Simulation summary

orthorhombic Sn4OF6 in P212121
functional: HSE06
computed direct band gap: 4.55 eV
computed fundamental gap including spin–orbit effects: 4.14 eV
mass density: 4.30 g/cm^3
energy relative to the most stable decomposition products: -8 meV per atom